Simulation summary

Calculations on Na2 O6 Tc1 W1 in P2/c, monoclinic with r2SCAN+U yield a magnetization M of 0.00 μB/atom.